Simulation summary

amorphous In-Ga mixed oxide with a molar In-to-Ga ratio of 2:1, Ga atom (bonded to 4 O; 3.61 Å from the defect) (the higher in shift of 2 such) at an O vacancy holding two H (charge +2; as one H on metal and a hydroxyl; the missing O was bonded to 4 In; nearest metals In at 2.1 Å, In at 2.2 Å, In at 2.5 Å, In at 2.6 Å and Ga at 3.6 Å)
functional: r2SCAN meta-GGA
remark: not checked against measurements; a learned potential made the glass; without the cell's charged background, about 0.2 eV higher per unit of positive charge; with the core hole its sign may differ
initial-state Ga 1s binding-energy shift (relative to its element's mean in the defect-free film): 0.33 eV
initial-state Ga 1s binding-energy shift (relative to the same atom without the defect): 0.12 eV

amorphous Ga-Zn mixed oxide with a molar Ga-to-Zn ratio of 1:2, O atom (bonded to 2 Ga and 2 Zn; 2.65 Å from the defect) at an O vacancy (charge +2; the missing O was bonded to 1 Ga and 3 Zn; nearest metals Zn at 2.3 Å, Zn at 2.4 Å, Zn at 2.7 Å, Ga at 3.0 Å and Ga at 3.5 Å)
functional: LAK on r2SCAN geometries
remark: such values missed their lab check; a learned potential made the glass
quadrupole coupling C_Q of ¹⁷O: -2.24 MHz

bare m-ZrO2(-111), band of the C-H stretch of CH3 bonded to N (the higher in wavenumber of 2 such; one mode per cell) at the reacting site after the step SiMe3(NMe2) → SiMe3* + NMe2*, lateral cell size 1.3 nm²
functional: rev-vdW-DF2
remark: not checked against measurements; the product may have lower forms
infrared intensity (per cell, field normal to the surface): 17 km/mol

substrate-free ZrO2 film with a thickness of 6 cation layers, cut parallel to the (001) plane of the polar Pca21 crystal, polar c axis, 1×2 cell, 2 OH⁻ on the P+ face, 2 H⁺ on the P− face and 1 Sn_Zr per 53 Å², Sn in the P− surface cation layer
functional: r2SCAN+rVV10
remark: this method missed its lab check
segregation energy from the film's middle (negative if favorable): -0.230 eV per Sn

amorphous 10:1:1 indium-gallium-zinc oxide, In atom (bonded to 6 O at 2.10 to 2.33 Å), pristine, quenched model 5
functional: r2SCAN meta-GGA
remark: such values missed their lab check, which had only other elements; a learned potential made the glass
quadrupole coupling C_Q of ¹¹⁵In: -101 MHz
field-gradient asymmetry η: 0.30

AlN(10-10) passivated with one OH group on every outermost Al and one H atom on every outermost N, band of the antisymmetric Al-N stretch of NH bonded to three Al (9 modes per cell), lateral cell size 0.9 nm²
functional: rev-vdW-DF2
mean length of the stretching bonds: 1.894 Å

amorphous In-Zn mixed oxide with a molar In-to-Zn ratio of 1:3, O atom (bonded to 1 In and 3 Zn; 3.58 Å from the defect) at an O vacancy holding two H (charge 0; as two H on metals; the missing O was bonded to 3 In and 1 Zn; nearest metals In at 1.7 Å, Zn at 2.3 Å, In at 2.4 Å, In at 2.7 Å and In at 3.6 Å)
functional: HSE06 on r2SCAN geometries
remark: such values missed their lab check; a learned potential made the glass
quadrupole coupling C_Q of ¹⁷O: 4.14 MHz

amorphous 2:1:1 indium-gallium-zinc oxide, In atom (bonded to 5 O; to 6 O without the defect; 3.56 Å from the defect) at an O vacancy holding two H (charge 0; as two H on metals; the missing O was bonded to 1 In, 2 Ga and 1 Zn; nearest metals Ga at 1.7 Å, Zn at 1.8 Å, In at 2.2 Å, Ga at 3.1 Å and In at 3.7 Å)
functional: r2SCAN meta-GGA
remark: such values missed their lab check, which had only other elements; a learned potential made the glass; the sign means little, as η is near 1
quadrupole coupling C_Q of ¹¹⁵In: 174 MHz
field-gradient asymmetry η: 0.99

tetragonal IrO2 (space group P4_2/mnm, #136), interstitial beryllium diffusion
functional: r2SCAN meta-GGA
Bader charge of Be (in the lowest state): 1.75 e
magnetic moment of Be (in the lowest state): 0 μB
relaxation volume (in the lowest state): 7.0 Å³
shortest Be-O distance (in the lowest state): 1.64 Å

hydroxylated (111) surface of bixbyite-type Y2O3 with a bridging OH coverage of 3.1 nm⁻², C atom (in C2H5S; bonded to 2 H, C and S) of reacted EtSH (split into C2H5S (on Y) and H (on O)), adsorbed at an areal density of 0.52/nm²
functional: r2SCAN+rVV10
remark: other products may be lower
shortest bond length C-H: 1.09 Å
longest bond length C-H: 1.10 Å
bond length C-C: 1.52 Å
bond length C-S: 1.83 Å
height above the adsorbate-free surface's top heavy atom: 1.8 Å

AlN:Zn,Ti (8.33 and 8.33 cat%, respectively), layered hexagonal structure with the layers fixed flat, on a wurtzite-phase (0001) template at -2% epitaxial strain, single quasirandom Al40Zn4Ti4N48 supercell
functional: r2SCAN+rVV10
effective coordination number of Al: 3.3
mean bond length of Al: 1.783 Å
effective coordination number of Zn: 3.1
mean bond length of Zn: 1.865 Å
effective coordination number of Ti: 3.6
mean bond length of Ti: 1.852 Å

amorphous SiO2 functionalized with Si-CH3 at 4.1 groups per nm², etch step (*O)2Si(CH3)2 + HF(g) + NH3(g) → (*O)SiF(CH3)2 + *OH + NH3(g) (HF breaking the Si-O back bond, with NH3 as the proton's relay), at the Si atom initially bonded to two O (1.64, 1.65 Å) and two C (1.84, 1.85 Å), 1.64 Å bond cleaved, 1.45 nm² surface cell
functional: r2SCAN+rVV10
remark: not checked against measurements; a better way to the gas may need less; may include the release of crowding strain; one patch of a glass that a learned potential made; one site of one small amorphous model
desorption energy of the gaseous product: 0.67 eV

Br-adsorbed Mo(211) (θ = 2.1 Br/nm², initially adsorbate-free surface), lateral cell area of 0.97 nm²
functional: rev-vdW-DF2//r2SCAN+rVV10
remark: its electronic state is in doubt; r2SCAN+rVV10 missed its lab check on level shifts; r2SCAN+rVV10's magnetism here may be an artefact
work function: 4.59 eV
change in work function from the unmodified surface: 0.24 eV

Cu(cyclo[CCH2CH2CHCHCH2CH2CH]) adsorbed on Al/Cu-terminated θ-CuAl2(101)
functional: rev-vdW-DF2
remark: this method missed its lab check
formation energy (against Cu(s), CH4(g) and H2(g)): 7.79 eV

fluorinated monoclinic HfO2(-111), with 18.3 F per nm², Cl atom (in a molecule with no bond to the surface; bonded to 2 F) of intact adsorbed ClF3, coverage 0.76 per nm²
functional: r2SCAN on r2SCAN+rVV10 geometries
remark: the surface is metastable, as it has a lower form; partly dissociated, with a bond stretched by over 18%; a bond of the surface opens
Bader charge of Cl (ground state): 1.41 e

InMe3 adsorbed on bare Si(111), with adatoms and rest atoms (2×2), coverage 0.65 per nm², reacted: split into InCH3 (on Si) and 2 × CH3 (on Si), 2 In-C bonds opened
functional: r2SCAN+rVV10
remark: this method missed its lab check; other products may be lower
reactive adsorption energy from the gas (negative if exothermic): -4.40 eV

otherwise clean InP(110) surface, reaction In(CH3)2* → InCH3* + CH3(g) (desorption of a radical) at a surface P atom, 1.47 nm² slab cell
functional: r2SCAN+rVV10
length of the In-C bond before it breaks: 2.17 Å

cubic Sc2O3 (space group Ia-3), Al on Sc's site next to Zr on Sc's site, charge -1, on the Sc site with 6 O at 2.12 Å and the Sc site with 6 O at 2.08 to 2.16 Å, atom: O with 1 Al at 1.99 Å, 2 Sc at 2.12 to 2.18 Å and 1 Zr at 2.22 Å, 2.0 Å from the defect
functional: r2SCAN meta-GGA
Bader charge of O (ground state): -1.46 e
change in the Bader charge of O (from the perfect crystal): -0.08 e

silicon-rich amorphous SiN:H containing 13 at.% hydrogen (modeled as Si52N56H16), reaction Si-H + HBr → Si-Br + H2 of one molecule with one Si-H bond, one typical site, r(Si–H) = 1.48 Å, CN of attacked Si = 1 H + 3 N, CN of leaving H = 1 Si
functional: PBE0-D3(BJ) on r2SCAN+rVV10 geometries
remark: the glass is a bond-switching model
theoretical gap of the cell at Γ (before the molecule comes): 4.09 eV

O vacancy with extra NH, near the a-Al2O3/a-InGaZnO4 interface, z = 1.5 Å into amorphous InGaZnO4, with z = 0 at interface 1
functional: TASK
remark: one site in one model; a metastable level in HSE06; the passivant doesn't stay bonded at the defect; includes a wider rearrangement of the stack; an unsure charge correction; the same calculation in HSE06 missed its lab check
transition level above valence band of amorphous InGaZnO4 (+5/+4): 1.44 eV

the gas-phase protolysis ReCl5 + H2O2 → Re(OOH)Cl4 + HCl
functional: ωB97X-D3(BJ)
activation entropy at 298 K and 1 bar (from separated reactants, triplet path): -164.3 J/(mol K)
zero-point contribution to the activation enthalpy (from separated reactants, triplet path): -8.8 kJ/mol

wurtzite ZnO (space group P6_3mc, #186), copper-vacancy pair (CuZn–VO), charge 0, spin 1/2, about Cs symmetry, nucleus: O with 4 Zn at 1.97 to 2.01 Å, 3.12 Å from the atom with the most spin
functional: HSE06 hybrid DFT
remark: this charge is never the stable one; the sign means little, as η is near 1
quadrupole coupling eQVzz/h of ¹⁷O: -0.81 MHz
field-gradient asymmetry η: 0.90

the aqueous oxidation of the Si-Si bond of Si(SiH3)(OH)2-SiH3 (a cluster model of silicon) by H2O2, 4 further explicit waters, etchant at 1 mol/L, an alternative to the lowest path found, multistep oxidation
functional: LC-ωPBE-D3(BJ)/SMD//B3LYP-D4
remark: this method missed its lab check
Gibbs energy barrier at 25 °C (largest rise from the reactants or any minimum reached first): 124.0 kJ/mol

hexagonal La2O3 (space group P-3m1, #164), carbon at the oxygen position (CO), overall spin moment 0 μB when the defect charge is +6, 1 μB when it is +5, metastable arrangement when it is +6
functional: HISS
remark: one charge is never the lowest (negative U); an unsure charge correction; the host also self-traps holes; such values missed their lab check
emission width at 0 K (hole capture at charge +5): 0.76 eV

AlI3_ads → AlI2_ads + I_ads on aluminum-terminated Ni2Al3(10-11)
functional: harmonic transition-state theory on r2SCAN+rVV10//rev-vdW-DF2
remark: the same calculation in rev-vdW-DF2 missed its lab check on barriers; it probably has a faster way to split
log10 of the forward rate constant in s⁻¹ (200 °C): 9.4
log10 of the forward rate constant in s⁻¹ (300 °C): 10.0
log10 of the forward rate constant in s⁻¹ (400 °C): 10.4
log10 of the backward rate constant in s⁻¹ (300 °C, per site at unit coverages): 9.4
log10 of the reaction probability per collision from the gas (300 °C): 0.0

amorphous 1:2:1 indium-gallium-zinc oxide, hydroxyl's O at an O vacancy holding two H (charge +2)
functional: LAK on r2SCAN geometries
remark: such values missed their lab check; a learned potential made the glass; some sites include a lasting rearrangement of the glass
size of the quadrupole coupling C_Q of ¹⁷O (mean over 8 sites): 5.77 MHz
size of the quadrupole coupling C_Q of ¹⁷O (lowest of 8 sites): 4.50 MHz
size of the quadrupole coupling C_Q of ¹⁷O (highest of 8 sites): 7.13 MHz
scatter (1σ) of the size of the quadrupole coupling C_Q of ¹⁷O (over 8 sites): 0.79 MHz

amorphous In-Ga-Zn oxide (In:Ga:Zn = 1:3:2), Ga atom (bonded to 4 O; to 5 O without the defect; 2.97 Å from the defect) at interstitial H (charge -1; as H on metal; nearest metals Zn at 1.7 Å, Zn at 1.7 Å, Ga at 2.6 Å, Ga at 3.0 Å and Zn at 3.6 Å)
functional: LAK on r2SCAN geometries
remark: such values missed their lab check; a learned potential made the glass; usually not the lowest form at this charge
quadrupole coupling C_Q of ⁷¹Ga: -20.2 MHz

the aqueous equilibrium [Co(HSO4)(H2O)5]²⁺ ⇌ [Co(SO4)(H2O)5]⁺ + H⁺, ligand, in any protonation state: sulfate
functional: ωB97M-V/SMD//B3LYP-D4 with 12 explicit outer waters
remark: this method missed its lab check; the method's mean absolute error on like measurements is 1.6 log units
pKa at 25 °C: -7.3
standard Gibbs energy of reaction at 25 °C: -41.7 kJ/mol

gas-phase abstraction Ni(N,N,N',N'-tetramethylethylenediamine)Cl2 + O → Ni(CH3N(CH2)CH2CH2N(CH3)CH3)Cl2 + OH, tmeda: tetramethylethylenediamine
functional: ωB97M-V//ωB97X-D3(BJ)
remark: this method missed its lab check on transition metals' reaction enthalpies; spin-contaminated
reaction enthalpy at 298 K: -74.5 kJ/mol
Gibbs energy of reaction at 100 °C and 1 bar: -83.1 kJ/mol
Gibbs energy of reaction at 200 °C and 1 bar: -85.4 kJ/mol
Gibbs energy of reaction at 300 °C and 1 bar: -87.7 kJ/mol
Gibbs energy of reaction at 400 °C and 1 bar: -90.1 kJ/mol

amorphous 1:3:6 indium-gallium-zinc oxide, H atom (neighbours Zn at 1.63 Å (which has 2 O), Zn at 1.69 Å (3 O); nearest O at 2.59 and 2.66 Å) at an O vacancy holding one H (charge 0; as H on metal; the missing O was bonded to 1 Ga and 3 Zn; nearest metals Zn at 1.6 Å, Ga at 1.8 Å, Zn at 2.2 Å, Zn at 2.7 Å and Zn at 3.5 Å)
functional: HSE06 on r2SCAN geometries
remark: not checked against measurements; a learned potential made the glass; this form is never the stable one in HSE06
isotropic ¹H hyperfine coupling: 148 MHz
principal ¹H hyperfine value (smallest in size): 145 MHz
principal ¹H hyperfine value (middle in size): 146 MHz
principal ¹H hyperfine value (largest in size): 153 MHz

OH-terminated 4H-SiC(0001) (one OH per surface Si atom), band of the O-H stretch of hydrogen-bonded OH bonded to Si (11 modes per cell) at the reacting site before the step O-H* + HfCl4 → O-HfCl3* + HCl, lateral cell size 1.0 nm²
functional: DFT (PBEsol)
remark: an idealized termination
mean length of the stretching bonds: 0.986 Å

aqueous cleavage of the Si-O bond of Si(SiH3)3-OH (a cluster model of silicon) by acid hydrolysis with H3O⁺, with 3 extra explicit water molecules and 1 M etchant, via an associative route
functional: r2SCAN-D4/SMD//B3LYP-D4
remark: this method missed its lab check; probably too high, as the hydronium must stay beside the bond
Gibbs energy of the reactant complex relative to the separated reactants (25 °C): 26.6 kJ/mol
Gibbs energy of the intermediate relative to the separated reactants (adduct, 25 °C): 80.4 kJ/mol
Gibbs energy of the product complex relative to the separated reactants (25 °C): 24.1 kJ/mol